DFT results

r2SCAN+U run on tetragonal manganese hafnium tin oxide MnHfSnO6 in P42nm, tetragonal finished: mean on site force constant (Mn) = 420 N/m, mean on site force constant (Hf) = 341 N/m, mean on site force constant (Sn) = 398 N/m, mean on site force constant (O) = 230 N/m
r2SCAN+U run on BaMn2V2O8 in I41/acd, at 600 K finished: cubic forces at classical thermal displacements percent of harmonic = 22, four phonon percent of heat carrying phonons scattering = 16, tunnelling percent of conductivity = 52
r2SCAN + SOC run on Ca2Ag3AsO6 in C2/m finished: undoped Seebeck coefficient (900 K) = -468 μV/K
DFT (r2SCAN) run on monoclinic AsO4Zr in Cm, monoclinic finished: vibrational free energy (50 K) = 71 meV/atom, vibrational free energy (100 K) = 70 meV/atom, vibrational free energy (200 K) = 60 meV/atom, vibrational free energy (298 K) = 43 meV/atom, vibrational free energy (600 K) = -43 meV/atom, vibrational free energy (1000 K) = -212 meV/atom